interface of Ga0.9375Al0.0625N with GaN, coherently strained to (0001)-oriented AlN
functional: HSE06 + SOC
conduction-band offset (GaN minus Ga0.9375Al0.0625N): -0.0721 eV
calculated band gap of Ga0.9375Al0.0625N: 3.45 eV
calculated band gap of GaN: 3.32 eV

interface of Sr0.5Ba0.5ZrO3 with SrZrO3, coherently strained to (001)-oriented SrZr0.25Sn0.75O3
functional: a dielectric-dependent hybrid + SOC
remark: this method failed a lab check: barrier for electrons
conduction-band offset (SrZrO3 minus Sr0.5Ba0.5ZrO3): 0.262 eV

interface of GaP0.5625As0.4375 with AlAs, coherently strained to (001)-oriented GaAs
functional: HSE06 + SOC
conduction-band offset (AlAs minus GaP0.5625As0.4375): -0.161 eV
valence-band offset (GaP0.5625As0.4375 minus AlAs): 0.422 eV
calculated band gap of GaP0.5625As0.4375: 1.71 eV
calculated band gap of AlAs: 1.97 eV

interface of Ga0.75In0.25As with GaAs, coherently strained to (110)-oriented Ga0.75In0.25As
functional: HSE06 + SOC
conduction-band offset (GaAs minus Ga0.75In0.25As): 0.0951 eV
valence-band offset (Ga0.75In0.25As minus GaAs): -0.0273 eV
calculated band gap of Ga0.75In0.25As: 0.880 eV
calculated band gap of GaAs: 0.948 eV

interface of CaSnO3 with SrGe0.5Ti0.5O3, coherently strained to (001)-oriented SrTiO3
functional: a dielectric-dependent hybrid + SOC
remark: this method failed a lab check: barrier for electrons
conduction-band offset (SrGe0.5Ti0.5O3 minus CaSnO3): 0.236 eV

interface of GaSb0.0625As0.9375 with Ge, coherently strained to (110)-oriented Ge
functional: HSE06 + SOC
remark: this method failed a lab check: barrier for electrons
conduction-band offset (Ge minus GaSb0.0625As0.9375): 0.0318 eV

interface of Al0.6875Ga0.3125As0.625P0.375 with GaAs, coherently strained to (001)-oriented GaAs
functional: HSE06 + SOC
conduction-band offset (GaAs minus Al0.6875Ga0.3125As0.625P0.375): -0.0816 eV
valence-band offset (Al0.6875Ga0.3125As0.625P0.375 minus GaAs): -0.520 eV
calculated band gap of Al0.6875Ga0.3125As0.625P0.375: 1.91 eV
calculated band gap of GaAs: 1.30 eV

interface of Pb0.5Ba0.5SnO3 with YInO3, coherently strained to (001)-oriented YInO3
functional: a dielectric-dependent hybrid + SOC
remark: this method failed a lab check: barrier for electrons
conduction-band offset (YInO3 minus Pb0.5Ba0.5SnO3): 1.70 eV

interface of AlSb0.875As0.125 with Ga0.3125Al0.6875Sb, coherently strained to (001)-oriented Al0.75Ga0.25Sb
functional: HSE06 + SOC
conduction-band offset (Ga0.3125Al0.6875Sb minus AlSb0.875As0.125): 0.0862 eV
valence-band offset (AlSb0.875As0.125 minus Ga0.3125Al0.6875Sb): -0.166 eV
calculated band gap of AlSb0.875As0.125: 1.44 eV
calculated band gap of Ga0.3125Al0.6875Sb: 1.36 eV

interface of ZnTe0.6875S0.3125 with ZnTe, coherently strained to (001)-oriented InP
functional: HSE06 + SOC
conduction-band offset (ZnTe minus ZnTe0.6875S0.3125): 0.575 eV
valence-band offset (ZnTe0.6875S0.3125 minus ZnTe): -0.306 eV
calculated band gap of ZnTe0.6875S0.3125: 1.75 eV
calculated band gap of ZnTe: 2.02 eV

interface of Ga0.6875In0.3125As with GaAs, coherently strained to (001)-oriented Ga0.6875In0.3125As
functional: HSE06 + SOC
conduction-band offset (GaAs minus Ga0.6875In0.3125As): 0.236 eV
valence-band offset (Ga0.6875In0.3125As minus GaAs): -0.0753 eV
calculated band gap of Ga0.6875In0.3125As: 0.793 eV
calculated band gap of GaAs: 0.954 eV

interface of AlSb0.8125As0.1875 with Ga0.5Al0.5Sb, coherently strained to (001)-oriented GaSb
functional: HSE06 + SOC
conduction-band offset (Ga0.5Al0.5Sb minus AlSb0.8125As0.1875): 0.0633 eV
valence-band offset (AlSb0.8125As0.1875 minus Ga0.5Al0.5Sb): -0.320 eV
calculated band gap of AlSb0.8125As0.1875: 1.44 eV
calculated band gap of Ga0.5Al0.5Sb: 1.18 eV

interface of Ga0.75In0.25As with Al0.0625Ga0.9375As0.75P0.25, coherently strained to (001)-oriented GaAs
functional: HSE06 + SOC
conduction-band offset (Al0.0625Ga0.9375As0.75P0.25 minus Ga0.75In0.25As): 0.402 eV
valence-band offset (Ga0.75In0.25As minus Al0.0625Ga0.9375As0.75P0.25): 0.216 eV
calculated band gap of Ga0.75In0.25As: 0.950 eV
calculated band gap of Al0.0625Ga0.9375As0.75P0.25: 1.57 eV

interface of Ga0.875In0.125As with GaSb0.375As0.625, coherently strained to (001)-oriented Ga0.875In0.125As
functional: HSE06 + SOC
conduction-band offset (GaSb0.375As0.625 minus Ga0.875In0.125As): 0.248 eV
valence-band offset (Ga0.875In0.125As minus GaSb0.375As0.625): -0.466 eV
calculated band gap of Ga0.875In0.125As: 1.05 eV
calculated band gap of GaSb0.375As0.625: 0.833 eV

interface of InSb0.5625P0.4375 with In0.375Ga0.625As0.3125Sb0.6875, coherently strained to (001)-oriented GaSb
functional: HSE06 + SOC
conduction-band offset (In0.375Ga0.625As0.3125Sb0.6875 minus InSb0.5625P0.4375): 0.0182 eV
valence-band offset (InSb0.5625P0.4375 minus In0.375Ga0.625As0.3125Sb0.6875): -0.0854 eV
calculated band gap of InSb0.5625P0.4375: 0.376 eV
calculated band gap of In0.375Ga0.625As0.3125Sb0.6875: 0.308 eV

interface of Mg0.9375Hg0.0625S with ZnSe, coherently strained to (001)-oriented ZnSe
functional: HSE06 + SOC
conduction-band offset (ZnSe minus Mg0.9375Hg0.0625S): -0.145 eV
valence-band offset (Mg0.9375Hg0.0625S minus ZnSe): -1.34 eV
calculated band gap of Mg0.9375Hg0.0625S: 3.81 eV
calculated band gap of ZnSe: 2.32 eV

interface of Ge0.84375Si0.15625 with Ge0.71875Si0.28125, coherently strained to (001)-oriented Si0.625Ge0.375
functional: HSE06 + SOC
conduction-band offset (Ge0.71875Si0.28125 minus Ge0.84375Si0.15625): -0.0545 eV
valence-band offset (Ge0.84375Si0.15625 minus Ge0.71875Si0.28125): 0.131 eV
calculated band gap of Ge0.84375Si0.15625: 0.735 eV
calculated band gap of Ge0.71875Si0.28125: 0.811 eV

In0.125Ga0.875As/Al0.5625Ga0.4375As on AlAs0.9375P0.0625(001)
functional: HSE06 + SOC
conduction-band offset (Al0.5625Ga0.4375As minus In0.125Ga0.875As): 0.493 eV
valence-band offset (In0.125Ga0.875As minus Al0.5625Ga0.4375As): 0.378 eV
calculated band gap of In0.125Ga0.875As: 1.09 eV
calculated band gap of Al0.5625Ga0.4375As: 1.96 eV

interface of In0.5Al0.4375Ga0.0625As with InP0.8125As0.1875, coherently strained to (001)-oriented InP
functional: HSE06 + SOC
conduction-band offset (InP0.8125As0.1875 minus In0.5Al0.4375Ga0.0625As): -0.220 eV
valence-band offset (In0.5Al0.4375Ga0.0625As minus InP0.8125As0.1875): 0.0835 eV
calculated band gap of In0.5Al0.4375Ga0.0625As: 1.30 eV
calculated band gap of InP0.8125As0.1875: 1.17 eV

interface of AlAs with ZnSe, coherently strained to (110)-oriented GaAs
functional: HSE06 + SOC
remark: this method failed a lab check: barrier for electrons
conduction-band offset (ZnSe minus AlAs): -0.180 eV

interface of GaAs with AlP0.1875As0.8125, coherently strained to (110)-oriented GaAs
functional: HSE06 + SOC
conduction-band offset (AlP0.1875As0.8125 minus GaAs): 0.0241 eV
valence-band offset (GaAs minus AlP0.1875As0.8125): 0.658 eV
calculated band gap of GaAs: 1.30 eV
calculated band gap of AlP0.1875As0.8125: 1.99 eV

interface of Ge0.65625Si0.34375 with Si, coherently strained to (001)-oriented Si0.75Ge0.25
functional: HSE06 + SOC
conduction-band offset (Si minus Ge0.65625Si0.34375): -0.391 eV
valence-band offset (Ge0.65625Si0.34375 minus Si): 0.563 eV
calculated band gap of Ge0.65625Si0.34375: 0.789 eV
calculated band gap of Si: 0.961 eV

InAs/InP on InP(001)
functional: HSE06 + SOC
conduction-band offset (InP minus InAs): 0.485 eV
valence-band offset (InAs minus InP): 0.581 eV
calculated band gap of InAs: 0.319 eV
calculated band gap of InP: 1.38 eV
experiment: the interface of InP with InAs: conduction band offset = 0.5 eV (InP's edge is the higher)

AlSb/Al0.4375Ga0.5625Sb on GaSb(001)
functional: HSE06 + SOC
conduction-band offset (Al0.4375Ga0.5625Sb minus AlSb): -0.0808 eV
valence-band offset (AlSb minus Al0.4375Ga0.5625Sb): -0.256 eV
calculated band gap of AlSb: 1.46 eV
calculated band gap of Al0.4375Ga0.5625Sb: 1.12 eV